DFT results

zirconium titanium platinum silicide ZrTiPt2Si2 in R3m, No. 160 | DFT-r2SCAN | calculated width of the largest electronic gap close to E_F 1.318 eV | calculated energy gap between occupied and unoccupied states 1.318 eV